Calculated properties

crystal & symmetry & theory & result \\
\hline
Cs$_2$K$_3$NpS$_6$ & C2/m & r2SCAN+rVV10 & NN Np–S separation 2.47 Å; NN K–S separation 3.07 Å; NN Cs–S separation 3.38 Å \\
Sc$_2$MgRh$_2$ & P4/mbm & DFT-r2SCAN & NN Sc–Rh separation 2.68 Å; NN Mg–Rh separation 2.88 Å \\
CaMgNi$_{10}$ & Pmmm & DFT-r2SCAN & first-neighbor distance r(Ni–Ni) 2.35 Å; NN Mg–Ni separation 2.66 Å; NN Ca–Ni separation 2.81 Å \\
CrSnRuO$_6$ & P4$_2$nm & r2SCAN+U & NN Ru–O separation 1.95 Å; NN Cr–O separation 1.96 Å; NN Sn–O separation 2.04 Å \\
Rb2Zn2Te2S & C2/m & r2SCAN+rVV10 & NN Zn–S separation 2.27 Å; NN Zn–Te separation 2.70 Å; NN Rb–S separation 3.22 Å \\
BaLa3Cr3TiO12 & Pmmm & r2SCAN+U & NN Cr–O separation 1.94 Å; NN Ti–O separation 1.95 Å; NN La–O separation 2.63 Å; NN Ba–O separation 2.77 Å \\
Na2CoFeF8 & Cmmm & r2SCAN+U & NN Co–F separation 1.81 Å; NN Fe–F separation 1.87 Å; NN Na–F separation 2.20 Å \\
Ca3Ir4Ge13 & Pm-3n & DFT-r2SCAN & NN Ir–Ge separation 2.50 Å; first-neighbor distance r(Ge–Ge) 2.56 Å; NN Ca–Ge separation 3.19 Å \\